crystal	method	remark	zero-point correction to the energy relative to the free gas (at the transition state for passing through) [eV]
one Ne atom on free-standing monolayer 1H-MoS2 with a vacancy of one Mo and all its six S neighbours	r2SCAN+rVV10	the empty opening is metastable	0.017